tetragonal Tl3BiTe2 (No. 139) by r2SCAN+rVV10 -> cell volume per atom 31.8 A^3/atom
orthorhombic La3Ru2Sn3 (No. 63) by r2SCAN meta-GGA -> cell volume per atom 26.4 A^3/atom